Simulation summary

LAK gives CdCs2SeSO6 in R3m, rhombohedral (at a pressure of 4.5 GPa) (remark: doubtful) a hole effective mass (harmonic mean over directions) of 2.424 m_0.
DFT-PBE predicts that MnCd3Te4 in Pmm2, orthorhombic has a hole effective mass (harmonic mean over directions) of 0.258 m_0 and a largest atomic spin magnetic moment of 4.597 Bohr magnetons.
DFT-PBE gives SnSi7C8 in R3m, rhombohedral (uniaxial [11-20] strain of +2%) (remark: doubtful: the gap is so narrow that the bands may be inverted) a hole effective mass (harmonic mean over directions) of 0.615 m_0.
DFT-PBEsol predicts that a sheet of In2SbF (remark: doubtful) has a hole effective mass (harmonic mean over directions) of 0.079 m_0.
DFT-r2SCAN predicts that hexagonal lithium antimonide has a hole effective mass (harmonic mean over directions) of 0.474 m_0.
SCAN gives LiNbO3 in C2/m a hole effective mass (harmonic mean over directions) of 1.493 m_0.
GLLB-SC gives w-boron nitride in P63mc, hexagonal (+1.6% (11-20) biaxial strain) a hole effective mass (harmonic mean over directions) of 0.623 m_0.
vdW-DF-cx predicts that AlGaB2N4 in Amm2, orthorhombic (uniaxial [100] strain of +1%) has a hole effective mass (harmonic mean over directions) of 0.639 m_0, a strain energy of 1.226 meV atom⁻¹ and a uniaxial stress (tension positive) of 4.685 GPa.
AM05 gives ZnMgO2 in P3m1, trigonal (-1.2% (0001) biaxial strain) a hole effective mass (harmonic mean over directions) of 0.847 m_0, a strain energy of 2.934 meV atom⁻¹ and an average in-plane stress (tensile positive) of -3.089 GPa.
DFT-PBE gives CrBi2O6 in I-42m, tetragonal (remark: doubtful) a hole effective mass (harmonic mean over directions) of 2.705 m_0.
WC predicts that a freestanding sheet of Sb2SeTe2 (+1.5% uniaxial strain along the shortest lattice vector, other dimensions fixed) has a hole effective mass (harmonic mean over directions) of 0.550 m_0.
As measured, CdTe (zincblende, F-43m) at ambient pressure has a hole mass of 0.66 m_e (77 K). DFT-PBEsol predicts that cadmium telluride (at a pressure of 4 GPa) has a hole effective mass (harmonic mean over directions) of 0.157 m_0.
DFT-PBE gives NbTaN2 in C2, monoclinic a hole effective mass (harmonic mean over directions) of 0.227 m_0.
DFT-PBEsol gives alpha-quartz SiO2 in P3221 (at 6 GPa) (remark: doubtful) a hole effective mass (harmonic mean over directions) of 3.434 m_0.
DFT-r2SCAN gives RbLuTi2O6 in Amm2 a hole effective mass (harmonic mean over directions) of 1.508 m_0.
revTPSS predicts that magnesium titanate in C2/m, monoclinic has a hole effective mass (harmonic mean over directions) of 2.570 m_0.
PBE+D3(BJ) predicts that Ga4Se3S in P3m1, trigonal (+2% (0001) biaxial strain) has a hole effective mass (harmonic mean over directions) of 0.196 m_0, a strain energy of 6.174 meV atom⁻¹ and an average in-plane stress (tensile positive) of 2.136 GPa.
PW91 gives SiGeO4 in P21, monoclinic (-1.5% (001) biaxial strain) (remark: doubtful) a hole effective mass (harmonic mean over directions) of 3.443 m_0.
DFT-r2SCAN predicts that Ge3Si in R3m, rhombohedral has a hole effective mass (harmonic mean over directions) of 0.106 m_0.
LAK gives Mg3CdTe4 in Cm, monoclinic a hole effective mass (harmonic mean over directions) of 0.436 m_0.
rSCAN predicts that Tl3ClBr2 in P-6m2, hexagonal (-1.2% (0001) biaxial strain) has a hole effective mass (harmonic mean over directions) of 0.434 m_0.
DFT (LDA) gives SnGe2O6 in C222, orthorhombic (remark: doubtful) a hole effective mass (harmonic mean over directions) of 3.387 m_0.
DFT-r2SCAN gives WO3 in Pm-3m (remark: doubtful) a hole effective mass (harmonic mean over directions) of 1.650 m_0.
DFT-r2SCAN gives ZrAl2SrO6 in I-42m, tetragonal (cell parameters taken from BaAl2ZrO6) a hole effective mass (harmonic mean over directions) of 1.042 m_0.